Simulation summary

With PBEsol ΔSCF on r2SCAN+rVV10 geometries, we obtain for a W atom (in F5W; bonded to 5 F, and to 2 O of the surface) of the adsorbed product of the step O-H* + WF6 → O-WF5* + HF on hydroxylated wurtzite ZnO(0001), with 5.6 bridging OH per nm² (coverage 0.92 per nm²) (remark: its lab check passed, but had no case like this; the slab has an unscreened polarization field; the slab's own field lowers the top's lines by roughly 0.2 eV against the substrate's; its calibration, in a metal, may not carry over; the product may have lower forms; less sure, as electrons probably drifted into a level that the hole pulls down; functionals disagree widely; less sure for a transition metal in a compound) a W 4f7/2 core-level binding energy (CLBE, from the surface's pre-adsorption vacuum level, aligned to one measured peak) of 38.77 eV. With r2SCAN+rVV10 with HSE06 band edges, we obtain for P at the Se position (P_{Se}) in hexagonal cadmium selenide (under the most favourable growth conditions for the dopant, Δμ_P = -0.24 eV and Δμ_Se = -1.41 eV relative to the elemental phases) (remark: an unsure finite-size correction; not checked against measurements) a charge-state +5 formation energy (EF at the VB maximum) of 1.82 eV. Calculations on the reaction Ir(C2H4)2(acac)(g) + 3 (CH3)2NNH2(g) → Ir(s) + 3 CH3NCH2(g) + 2 C2H4(g) + 3 HCN(g) + 2 CO(g) + 13/2 H2(g) (acac: acetylacetonate) with RPBE//rev-vdW-DF2 (remark: this method missed its lab check, putting depositions too far uphill) yield a reaction energy (electronic) of 6.44 eV, a reaction free energy at 200 °C with each gas at 1 bar of -4.30 eV, a reaction free energy at 300 °C with each gas at 1 bar of -6.12 eV and a reaction free energy at 400 °C with each gas at 1 bar of -7.95 eV. With optB88-vdW on rev-vdW-DF2 geometries, we obtain for an ordered monolayer of the thiol C6H5F9S (R-SH → RS* + ½ H2, R = 1H,1H,2H,2H-perfluorohexyl) on pristine (111) facet of Cu (3.64 × 10¹⁴ molecules/cm², 2 per cell) (remark: not checked against measurements; noisy by about 0.05 eV) a bare-substrate work function of 5.06 eV. Calculations on the gas-phase dissociative electron attachment e⁻ + Hdmae → NMe2⁻ + CH2CH2OH (parent molecule: 2-dimethylaminoethanol) with ωB97M-V//ωB97X-D3(BJ) (remark: not checked against measurements) yield a 0 K thermochemical threshold energy of 2.93 eV. With ωB97M-V//ωB97X-D3(BJ), we obtain for the gas-phase dissociation Sn(OtBu)⁺ → Sn⁺ + OtBu (remark: not checked against measurements) an E_diss at 0 K of 4.02 eV. With harmonic transition-state theory on RPBE//rev-vdW-DF2, we obtain for iodine transfer from adsorbed SiF2I to the Si-terminated (10-11) surface of hexagonal MoSi2 to form adsorbed SiF2 (remark: the surface itself rearranges) a lg(k_fwd/s⁻¹) at 200 °C of 8.4, a lg(k_fwd/s⁻¹) at 300 °C of 9.1, a lg(k_fwd/s⁻¹) at 400 °C of 9.6 and a log10(k_rev/s⁻¹) at 300 °C, per site at unit coverages of 4.6. With r2SCAN, we obtain for an Al vacancy (V_{Al}) in alpha-alumina (R-3c, No. 167) (M_tot = 1 μ_B at q = -2, M_tot = 0 μ_B at q = -3) (remark: less sure for a partly filled level; such barriers missed their lab check, and real ones can be far lower) a hole capture barrier from Marcus theory (initial charge state -3) of 0.22 eV. Calculations on an O atom (bonded to 1 Ga and 2 Zn; 2.03 Å from the defect) at an O vacancy (charge +2; the missing O was bonded to 1 In, 1 Ga and 1 Zn; nearest metals Zn at 2.1 Å, Ga at 2.4 Å, In at 2.5 Å, In at 3.0 Å and Zn at 3.0 Å) in a-InGaZnO (In:Ga:Zn = 4:2:3) with r2SCAN (remark: such values missed their lab check; a learned potential made the glass) yield a NQCC C_Q for ¹⁷O of 5.47 MHz and an EFG asymmetry parameter η of 0.37. With r2SCAN+rVV10, we obtain for polar orthorhombic (space group No. 29) Hf0.5Zr0.5O2 co-substituted with La (3.12% of cation sites) and Y (3.12% of cation sites) plus compensating O-site vacancies (1.56% of O sites) (zero pressure, single Hf15Zr15LaYO63 SQS realization, uniform (no nucleation or domain walls) switching via Pbcm with through-plane O displacement past the cations) (remark: this method missed its lab check; real films switch at far lower fields) an Ec,int from the path's maximum slope, forward direction of 16.1 MV/cm and an intrinsic coercive field from the maximum slope of the switching path, backward of 16.6 MV/cm. Calculations on the abstraction RhCl3(g) + SiH3(g) → RhCl2(g) + SiH3Cl(g) with CCSD(T)//ωB97X-D3(BJ) (remark: the same calculation in ωB97M-V missed its lab check on activation energies; a ground state's spin is unsure; a large T1 diagnostic; its basis overbinds saddles with such heavy atoms, so the barrier is probably too low) yield an enthalpy barrier at 298 K with respect to the free reactants on the doublet potential energy surface of -232.1 kJ mol⁻¹. With r2SCAN, we obtain for 4H-SiC (P63mc) with a substitutional In concentration of 1.0×10²¹/cm³ (2.08% of C lattice sites) (charge-neutral periodic doping, hexagonal site bonded to 4 silicon atoms, cell fixed to the undoped r2SCAN lattice, dopant site symmetry 3m, no spin-orbit interaction) (remark: not checked against measurements; another form is close in energy, and other methods may prefer it) a doping-induced valence band edge shift (aligned at the host cores) of -0.176 eV, a VBM spectral weight of 78 %, a proportion of the VBM wavefunction residing on In of 1.5 %, a difference in valence band edge energy between spin channels (minority minus majority) of 0.019 eV, a shift of the conduction band minimum on doping, referenced to the host atomic cores of 0.018 eV and a Bloch spectral weight of the CB edge of 92 %. Calculations on the reaction Ti(N(CH3)2)2* + H* → Ti(N(CH3)2)* + HN(CH3)2* on Si-terminated TiSi(210) (axes b < c < a) with rev-vdW-DF2 (remark: this method puts whole depositions too far uphill) yield a surface reaction energy ΔE, each adsorbate in its own cell of 0.70 eV. With HSE06, we obtain for oxygen-vacancy–nitrogen complex near the interface of an amorphous HfO2 film on amorphous InGaZn4O7 (depth in a-InGaZn4O7 = 1.8 Å, relative to interface 1) (remark: one site in one model; this method missed its lab check) a 14N isotropic hyperfine interaction at the main spin-bearing atom, charge state +4 of 41.6 MHz. Calculations on the Al-terminated θ-CuAl2(110) / 4 atomic planes of bcc Ta(110) / Al-terminated θ-CuAl2(110) junction (written from the bottom layer up, lattice-matched with 4:10:4 surface cells, strains up to 1.8%, close-packed rows misoriented by 3° at the lower interface and 3° at the upper) with RPBE (remark: the same calculation in r2SCAN missed its lab check; an idealized interface; a layer is distorted or partly rebuilt; a lower structure may exist) yield an ideal work of adhesion between the tantalum layer and the CuAl2 above it of 2.66 J/m². With DD-PBE0, we obtain for substitutional F on the O site in amorphous In-Zn-O (In:Zn = 2:1) (mean across sites) (remark: a learned potential made the glass; not checked against measurements) an O-vacancy filling reaction energy vs. ½F2 (q_empty = +2, q_filled = +1, EF at CBM, favorable below zero) of -4.06 eV. Calculations on thermal ALD of NiAl on Al/Ni-terminated NiAl(110) from Ni(iPr-dad)2, then Al(CH3)2Cl, then H2 (doses: 10 Pa for 2 s then 100 Pa for 10 s then 100 Pa for 10 s, with 5 s purges, iPr-dad: 1,4-diisopropyl-1,4-diazabutadiene) with a mean-field microkinetic model on r2SCAN+rVV10//rev-vdW-DF2 (worse than guessing on published processes) (remark: this model missed its lab check; the model has no sink for the precursor's carbon, so any that stays limits growth; growth, off the film's composition, with solid C favoured; the co-reactant alone keeps depositing its own metal) yield a net growth per cycle of aluminum at a deposition temperature of 400 °C of 12 atoms/nm² and a net growth per cycle of nickel at a deposition temperature of 400 °C of 0.48 atoms/nm². Calculations on MoO2Cl2 adsorbed on a full inhibitor layer of butylphosphonic acid (bound by BuPO3H2 → PC4H10O3* + ½ H2; 5.4 per nm²), less one molecule per cell, on clean (110) surface of tungsten (at a gas pressure of 10 Pa, in a 1.48 nm² simulation cell) with transition-state theory on rev-vdW-DF2//r2SCAN+rVV10 (remark: not checked against measurements; it binds more strongly between the inhibitors; the adsorbed precursor is ionized, so this holds only at about one per cell; the reference layer relaxed to a lower form; with estimated vibrations) yield a log₁₀ of the equilibrium fractional surface coverage of the undissociated molecule at 400 °C, reactions excluded of -4.7. With RPBE//rev-vdW-DF2, we obtain for the reaction cyclo[CH(SiCl3)CHCHCHCH]* → cyclo[CH(SiCl2)CHCHCHCH]* + Cl* on Si-terminated C54-TiSi2(111) (remark: not checked against measurements) a surface reaction energy ΔE, each adsorbate in its own cell of -0.11 eV. With harmonic transition-state theory on rev-vdW-DF2, we obtain for CH2NCCH(ads) → CHCNCH(ads) + H(ads) on the Ru(10-11) surface (remark: this method missed its lab check on barriers) a lg(k_fwd/s⁻¹) at 200 °C of 7.0, a lg(k_fwd/s⁻¹) at 300 °C of 8.1, a lg(k_fwd/s⁻¹) at 400 °C of 8.9, a log10(k_rev/s⁻¹) at 300 °C, per site at unit coverages of 7.5 and a base-10 logarithm of the reactive sticking coefficient at 300 °C of 0.0. With RPBE, we obtain for Bi-doped Σ9 (221)[1-10] symmetric tilt grain boundary of fcc Al (solute concentration at the boundary of 1 atom/0.96 nm²) (remark: only its sign in r2SCAN was checked against measurements) a Rice-Wang change in work of separation per solute atom, solute left in its as-cleaved position (negative if embrittling) of -1.19 eV. With HSE06-D3(BJ)//r2SCAN+rVV10, we obtain for the etch step F2(g) → F (on a further Ge and a further Ge) + F (on the site's neighbour Ge), with the surface's Ge-Ge parted (the first reaction of F2 near the Ge-Ge dimer bond of (*Ge)2(*GeF)GeF) on Ge(100)-2×1 with the dangling bond of every dimer atom saturated by one F (1.28 nm² surface cell) (remark: its k-points omit Γ, so the gap may be too wide) a theoretical HOMO–LUMO gap of the thin slab before the step, including surface states of 1.74 eV, an E_HOMO − E_vac of the slab before reaction of -7.59 eV, a pre-reaction lowest unoccupied energy level of the slab with respect to vacuum of -5.85 eV and a theoretical Eg of the thin slab with adsorbed products, surface states included of 1.49 eV. Calculations on lone Na atom on a substrate-free pristine 1H-WS2 single layer with r2SCAN+rVV10 (remark: not checked against measurements) yield a trans-sheet penetration energy barrier measured from the as-landed position of 8.87 eV. Calculations on Hf2Al3 (Fdd2, No. 43) (relaxed using the r2SCAN functional, c the shortest axis and b the longest) with HSE06 yield an areal ballistic conductance for transport normal to the (111) plane of 0.442 ×10¹⁵ S/m². Calculations on Ge at the B position (Ge_{B}) in c-boron nitride with DD-RSH-CAM (remark: a further charge may be stable; this method missed its lab check) yield a maximum stable charge state, q_max of 1 e and a lowest stable defect charge state of 0.00 e. Calculations on the gas-phase reaction Ru(CO)4(N2) → Ru(CO)4 + N2 with a collision-limit estimate on CCSD(T)//PBE0-D3(BJ) (remark: not checked against measurements; at the collision or kT/h limit) yield a common logarithm of an upper bound on the high-pressure-limit rate constant in s⁻¹ at 200 °C of 13.0. Calculations on an N atom (in H3N2; bonded to 2 H and N, and to Mo of the surface) of the adsorbed product of the step N2H4 → NHNH2* + H* (N2H4 dissociates at a bond to H) on pristine molybdenum (110) substrate (adsorption density 0.89 nm⁻²) with PBEsol ΔSCF on r2SCAN+rVV10 geometries (remark: not checked against measurements; the product may have lower forms) yield a N 1s binding energy shift with respect to N bound to 2 H and another N in gaseous N2H4 (adsorbate-free surface's work function added) of -0.74 eV. With r2SCAN+rVV10, we obtain for Ta(NtBu)(NEt2)3 adsorbed on bare monoclinic HfO2(-111) (intact molecule, surface coverage 0.57 nm^-2) a shortest bond from adsorbate N to surface Hf of 2.35 angstrom, a shortest bond from adsorbate Ta to surface O of 2.20 angstrom, a maximum adsorption-induced Ta–N bond length change of 0.229 angstrom, a maximum adsorption-induced C–N bond length change of 0.031 angstrom and a maximum adsorption-induced C–H bond length change of -0.015 angstrom. Calculations on the reaction OH* + OctSH → C8H17S* + H2O (OctSH = 1-octanethiol) on amorphous SiO2 film surface with an areal OH density of 4.1/nm² (2.90 nm² supercell) with optB88-vdW//r2SCAN+rVV10 (remark: r2SCAN+rVV10 missed its lab check on barriers; one patch of a glass that a learned potential made; the slab has a lower form) yield a reaction barrier from the adsorbed state of 1.72 eV and a TS energy relative to separated reactants of 0.40 eV. Calculations on the bcc Mo(110) / 3 atomic planes of O-terminated monoclinic MoO2(010) / bcc Mo(110) junction (written from the bottom layer up, lattice-matched with 12:3:12 surface cells, strains up to 2.8%, close-packed rows misoriented by 12° at the lower interface and 12° at the upper) with RPBE (remark: the same calculation in r2SCAN missed its lab check; an idealized interface; a layer is distorted or partly rebuilt; a lower structure may exist) yield a work of adhesion per unit area of the upper Mo to the MoO2 of 2.26 J/m². Calculations on the gas-phase dissociative ionization e⁻ + InF3(OMe2) → InF3⁺ + Me2O + 2 e⁻ with B2GP-PLYP-D3(BJ)//ωB97X-D3(BJ) (remark: not checked against measurements) yield a 0 K thermochemical threshold energy of 14.40 eV. With r2SCAN+rVV10, we obtain for a shorted capacitor of wurtzite AlN (0001) between C-ended TaC(111) electrodes (8 cation planes thick, rock-salt TaC strained to fit the film, abrupt single-domain model) (remark: the same calculation in HSE06 missed its lab check) a φBn at the interface where P points from the electrode into the film of 1.66 eV, a Schottky barrier for electrons ΦBn (P toward the contact) of 3.34 eV, a Φp (P pointing away from the interface) of 3.31 eV and a depth of the valence-band maximum below the electrode Fermi level (P toward the interface) of 1.63 eV.